First-principles data

formula	space group	case	theory	remark	result
loss of fluorine from Al(CH$_3$CH(CH$_2$)CH$_3$)3F* to form Al(CH$_3$CH(CH$_2$)CH$_3$)3* and F* on aluminum-terminated RuAl(100)	-	-	optB88-vdW//rev-vdW-DF2	the same calculation in rev-vdW-DF2 missed its lab check; only an estimate, as no saddle converged	activation energy from the adsorbed reactant 1.83 eV
the gas-phase dissociative ionization e⁻ + GeCl2(OiPr) → GeCl(OiPr) + Cl⁺ + 2 e⁻	-	-	ωB97M-V//ωB97X-D3(BJ)	not checked against measurements	0 K thermochemical threshold energy 14.79 eV
cubic GaNi$_3$	No. 221	superlattice intrinsic stacking fault (SISF) on (111), with a shift of 1/3[-1-12]	LDA on r²SCAN geometries	the same calculation in r2SCAN missed its lab check	fault energy per unit area -39.6 mJ/m²
interstitial H in amorphous InGaZnO4 (cooled at 270 K/ps)	-	mean over 5 sites with 1 In + 2 Zn around the hydroxyl's O, Fermi level at the conduction band minimum, against ½H2	HSE	a learned potential made the glass; not checked against measurements	charged-state formation energy (q = +1) -0.82 eV
reaction tmeda* → CH3N(CH2)CH2CH2N(CH3)CH3* + H* on Si-terminated CoSi2(111)	-	tmeda: tetramethylethylenediamine	rev-vdW-DF2	not checked against measurements	ΔE$_{rxn}$ (species adsorbed separately) 0.26 eV
H/Si(001)-(2×1) (fully covered apart from the reacting sites)	-	band of the bend of GeH bonded to Cl and two Si (the higher in wavenumber of 2 such; one mode per cell) at the reacting site before the step Cl* + H* → HCl(g) (with one atom from each of two neighbouring top atoms that aren't dimerised (GeH-Cl and GeH-H); each site atom also has an outer H), 2.4 nm² cell	GGA-PBEsol	-	harmonic vibrational frequency 652 cm-1
gas-phase dissociative ionization e⁻ + GeH3(vinyl) → GeH2(vinyl)⁺ + H + 2 e⁻	-	-	CCSD(T)//ωB97X-D3(BJ)	not checked against measurements	0 K thermochemical threshold energy 10.71 eV
theta-tantalum nitride	-	Sb dopant on a Ta site (SbTa)	r²SCAN	not checked against measurements	V$_{rel}$ 4.7 Å3; slope of the defect formation energy versus biaxial strain in the (001) plane (tensile positive) -75 meV/%; formation energy change per unit tensile strain under [100] uniaxial stress -27 meV/%
cubic germanium	No. 227	knocked-on germanium atom, bonded to 4 Ge, 144-atom cell at 0 K, kicked along [0.69 1 -0.38], 54° from pointing at a bonded neighbour, on a line that passes 1.3 Å from the Ge atom 4.5 Å ahead	r²SCAN molecular dynamics	-	maximum kinetic energy of any atom other than the PKA at a recoil energy of 6.91 eV 2.1 eV; maximum kinetic energy of any atom other than the PKA at a recoil energy of 8.29 eV 2.3 eV; maximum kinetic energy of any atom other than the PKA at a recoil energy of 9.95 eV 2.3 eV; maximum kinetic energy of any atom other than the PKA at a recoil energy of 11.9 eV 1.1 eV; maximum kinetic energy of any atom other than the PKA at a recoil energy of 14.3 eV 1.5 eV; maximum kinetic energy of any atom other than the PKA at a recoil energy of 17.2 eV 1.3 eV
antipolar orthorhombic ZrO$_2$ (Pbca) with 3.12 cat.% La, 3.12 cat.% Y and charge-compensating oxygen vacancies (1.56% of O sites)	-	stress-free, one quasi-random Zr30LaYO63 cell	r²SCAN	not checked against measurements	smallest of the three pseudocubic lattice parameters 5.063 Å; intermediate-length cell edge in the pseudocubic setting 5.132 Å; longest pseudocubic lattice parameter 5.289 Å
monoclinic hafnium oxide	-	Ni interstitial ($\mathrm{Ni_{i}}$), charge -1, spin 1/2, about C1 symmetry, nucleus: O with 1 Ni at 1.99 Å and 3 Hf at 2.12 to 2.16 Å, 1.99 Å from the atom with the most spin	HSE	this charge is never the stable one	¹⁷O A-tensor eigenvalue of smallest magnitude -1.33 MHz; ¹⁷O HFC principal value A$_{ii}$ (second largest in magnitude) -2.48 MHz; largest-magnitude principal value of the ¹⁷O hyperfine tensor -7.21 MHz; core spin-polarisation contribution to A$_{iso}$(¹⁷O) 1.03 MHz
gas-phase reaction AlH2(hfac) → Al(hfac) + H2	-	hfac: hexafluoroacetylacetonate	ωB97M-V	the program warned about an electronic state	imaginary frequency of the transition state (magnitude) 1431 cm-1; shortest Al-H distance in the transition state (breaking bond) 1.564 Å; longest Al-H distance in the transition state (breaking bond) 1.850 Å; TS distance of the nascent H–H bond 1.297 Å
aqueous-phase attack of the OH⁻ ion that cleaves the Si–N bond of Si(NH$_2$)$_2$(OH)-NHSiH$_3$ (a cluster representing silicon nitride)	-	1 further explicit water, etchant at 1 mol/L, associative path	PBE0-D3(BJ)/SMD//B3LYP-D4	this method missed its lab check; with so few waters the separated reactants lie too high, so the etchant seems too reactive	ΔG$_{RC}$ relative to isolated reactants (T = 25 °C) -11.1 kJ mol⁻¹; G(TS1) − G(separated reactants) for Si–O formation at 25 °C 45.6 kJ mol⁻¹; ΔG(separated reactants → intermediate adduct) at 25 °C 16.1 kJ mol⁻¹; Gibbs free energy ΔG at 25 °C of the second transition state, involving cleavage of the Si–N bond and 2 hydrogen transfers, referenced to infinitely separated reactants 40.1 kJ mol⁻¹; ΔG of the product complex vs. separated reactants (25 °C) -31.3 kJ mol⁻¹
reaction Sc(acac)* → Sc(CH3C(O)CHC(CH2)O)* + H* on Sc/Si-terminated ScSi(010) (axes c < a < b)	-	acac: acetylacetonate	rev-vdW-DF2	the program warned about an electronic state; the barrier may be too low, as DFT didn't follow the whole path	C-H separation at the saddle point for the dissociating bond 1.58 Å; TS imaginary mode frequency with a frozen slab (absolute value) 1016 cm-1; net QTAIM charge on the adsorbate in the transition state -0.65 e; ZPVE correction to the forward barrier height -0.16 eV
aqueous half-reaction [AsO(OH)3] + 2 H⁺ + 2 e⁻ ⇌ [As(OH)3] + H2O	-	-	ωB97M-V/C-PCM//B3LYP-D4 with no outer waters	the same calculation in ωB97M-V/SMD missed its lab check	standard potential E° vs. SHE 0.69 V
Mo(110) with half a monolayer of O adsorbed at three-fold hollows in a (2×1) pattern	-	intact adsorbed tricarbonyl(1,3-cyclohexadiene)ruthenium, coverage 0.89 per nm²	r²SCAN on r²SCAN+rVV10 geometries	at best metastable, as a reacted form is lower	work function (WF) of the surface with the adsorbed species 4.10 eV
bilayer HfS$_2$ (antiparallel, midway between AbC AcB and AbC BaC)	-	under a vertical pressure of 8 GPa, sites lettered from the bottom, anions in capitals	LDA	not checked against measurements	enthalpy relative to the AbC AcB stacking configuration 50.96 meV per unit cell; interlayer spacing d (between the facing atomic planes) 2.488 Å
aqueous-phase [CeCl₂(H₂O)₇]+	-	capped square antiprismatic, doublet	B3LYP-D4/C-PCM with no outer waters	-	O–H bond length for the most positively charged H 0.971 Å; ZPE 442.4 kJ mol⁻¹; number of atoms directly bonded to the cerium atom 9
Rh(111) with Ru in a quarter of its top layer	-	-	RPBE	the added element's arrangement is assumed	workfunction 4.96 eV
amorphous multicomponent oxide with In, Ga and Zn cations in a mole ratio of 3:1:2	-	In atom (bonded to 6 O; 3.29 Å from the defect) at an O vacancy (charge 0; the missing O was bonded to 2 In and 1 Ga; nearest metals In at 1.7 Å, In at 1.9 Å, Ga at 2.3 Å, In at 3.3 Å and In at 3.7 Å)	LAK on r²SCAN geometries	such values missed their lab check, which had only other elements; a learned potential made the glass; it may ionize in a larger cell	¹¹⁵In NQCC (C_Q) -116 MHz
the gas-phase dissociation PdS⁺ → Pd⁺ + S	-	-	ωB97M-V//ωB97X-D3(BJ)	not checked against measurements; includes a large, rough spin-orbit shift	0 K dissociation energy 2.18 eV
EtSH adsorbed on bare GaAs(110)	-	coverage 0.74 per nm², intact	r²SCAN+rVV10	-	net Bader charge of the adsorbate 0.09 e; vacuum-level change caused by the adsorbate -0.68 eV
Cu (111), bare	-	reaction imidazole → C3H3N2* + H* (by C-H scission), 0.88 nm² cell	r²SCAN+rVV10	-	C–H separation at the saddle point for the bond that breaks 1.51 Å; lower bound on the imaginary frequency of the transition state 1086 cm-1; zero-point correction to the activation energy measured from the separated reactants -0.17 eV
Si3N4 on the polar faces of GaN	-	N atom (bonded to 2 Si at 1.60 to 1.62 Å with an angle of 144°; 2.8 Å from the defect's centre; 3.5 Å into the amorphous Si3N4 from the interface at the Ga face (0001) of GaN) at an N vacancy (charge -1; 5.1 Å into the amorphous Si3N4 from the interface at the Ga face (0001) of GaN) in a stack	PBEsol ΔSCF on HSE06 geometries	atoms' shifts narrowly missed their lab check; one small model of the interface; includes a wider rearrangement of the stack; includes this model's interface dipole	E$_B$(N 1s) − ⟨E$_B$⟩(N 1s inside defect-free GaN) -2.34 eV; N 1s initial-state shift with respect to the average binding energy in the interior of the GaN without the defect -2.93 eV; contribution of final-state effects to the nitrogen 1s XPS peak shift from the mean position inside the GaN without the defect 0.59 eV